With DFT-r2SCAN, we obtain for Ca2VN3 [Cmce] a mean Bader basin volume (Ca) of 12.6 Å³, a mean Bader basin volume (V) of 7.8 Å³ and a mean Bader basin volume (N) of 17.1 Å³.